DFT results

Ba₂Au (Fd3̄m, #227) / SevenNet-0 (machine-learned potential) / frequency of the lowest Γ-point optical mode (negative values denote imaginary frequencies) 25.53 cm^-1
1T-niobium disulfide, point defect N_S, site fraction 1/18 / rVV10 / N(E) within ~0.4 eV of E_F 0.487 states/eV per atom